{"compound": "Pt₃Se₄Te₂", "space_group": "Cm, no. 8", "system": "ultrathin sheet, 1L", "method": "HSE06+D3(BJ)", "remark": "doubtful", "electron affinity [eV]": 3.82}
{"compound": "Pt7Pd2", "space_group": "P-31m", "system": "(0001) surface, 20.3 Å film", "method": "MS-PBEl", "density of states within about 0.2 eV of the Fermi level [states/eV per atom]": 1.924}
{"compound": "chromium silver zinc telluride Cr₄AgZnTe₈", "space_group": "F4̄3m, no. 216", "method": "PBEsol+DMFT", "largest lasting moment of a d shell in the paramagnet [μB]": 3.393, "largest instantaneous moment of a d shell [μB]": 3.599}
{"compound": "La2PtAs2", "space_group": "P63/mmc", "system": "Sn substituting for As (6-fold site), 1 in 12", "method": "r2SCAN+D3(BJ)", "substitution energy [eV]": 2.48}
{"compound": "ScRhNi₄ intermetallic", "space_group": "F4̄3m, no. 216", "system": "Pt(Ni), substitution level 1/16", "method": "GGA-PBEsol", "lattice constant a [Å]": 6.696, "mean distance from the doped site to its 6 nearest neighbours [Å]": 2.439, "change in volume per atom [%]": 2.083}
{"compound": "magnesium sulfide MgS", "space_group": "P4₂/mnm, no. 136", "method": "PET-MAD-S 1.6+D3(BJ) (machine-learned potential)", "elastic constant C44 [GPa]": 16.51, "Poisson's ratio (Hill average)": 0.378}
{"compound": "H₂HgNCl", "space_group": "Pmma, no. 51", "system": "neutral v(N), 40-atom host supercell", "method": "r2SCAN+D3(BJ)", "net spin moment of the cell [μB]": 0.999, "largest spin moment on one atom [μB]": 0.145}
{"compound": "Pu", "space_group": "Fddd", "system": "(010) surface, 4.1 Å film", "method": "MS-B86bl", "work function [eV]": 2.98}